Simulation summary

tungsten trioxide [Pbcm], Sb_W; r²SCAN, against HSE06's band edges; donor level below the CBM: 2.03 eV; acceptor CTL w.r.t. VBM: 0.87 eV; trap depth of the deepest defect level, relative to the nearest band edge: 0.87 eV; defect emission peak energy: 0.95 eV; classical energy barrier to non-radiative capture at the defect: 0.20 eV
kesterite-type CZTSe, face: (0 0 1); DFT (r2SCAN); Wulff-shape surface energy Σγ_hkl A_hkl/ΣA_hkl: 0.44 J m-2; percentage of total facet area from the dominant form in the equilibrium morphology: 47 %; flatness of the equilibrium crystal habit: 1; equilibrium crystal shape (ECS) elongation: 1.18; equilibrium crystal shape (ECS) sphericity Ψ: 0.94; nanoparticle formation energy (size 5 nm): -0.394 eV atom⁻¹
Nb1 Ni2 Sc1 Sn2 [R3m]; a fit to the RPA's screening (on r²SCAN's bands); inverse screening length: 1.38 Å⁻¹
Cu1 Ni1 O4 Pd1 [Imma]; r²SCANh; magnetic moment per atom: 0.00 Bohr magnetons per atom
Ag1 Sc1 Se2 [P3̄m1]; hybrid DFT (HSE06); volume per atom: 21.9 Å3/atom
IrSi7O16 [C2]; DFT (r2SCAN) (remark: the magnetic order is undecided); largest site-resolved magnetic moment: 1.25 μ_B; magnetization: 0.10 T; lowest energy among non-FM spin configurations, referenced to FM: 0.0 meV per magnetic atom
S2 Ta3 [Aem2]; DFT (r2SCAN); enthalpy of formation: -0.88 eV atom⁻¹
ordered Hg₀.₂₅Cd₀.₇₅Se [P4̄3m]; r²SCAN+rVV10; computed bandgap: 0.56 eV
w-indium nitride; r²SCAN+rVV10; K_0: 144 GPa; vs measured: bulk modulus = 144 GPa (wurtzite, X-ray diffraction)
Al3 Ta1 Zr4 [I4/mcm]; DFT-PBEsol; mass density: 6.74 g cm⁻³; ΔE vs. competing phases: 52 meV/atom; density of states at the Fermi energy: 1.10 per eV per atom
Hg1 Pr4 Ru1 [F4̄3m]; r²SCAN+rVV10; enthalpy of formation: -0.33 eV atom⁻¹
Ga1 Lu8 O24 Y7(112̄0) slab [P3̄m1]; DFT (r2SCAN); γ_surf: 1.22 J m-2
In1 Li1 Mg6 O8 [P4/mmm]; DFT (r2SCAN); magnetic moment per atom: 0.00 Bohr magnetons per atom
Ti2CN [P4/mmm], neutral N vacancy; DFT (r2SCAN); change in net magnetic moment per vacancy: 0.00 μ_B
Al2 Mn5 Si1 [I4/mmm]; DFT (r2SCAN); computed bandgap: 0.00 eV
Al1 Sb1 Ti6(111) slab [Pm3̄]; DFT-PBEsol; work function φ: 3.71 eV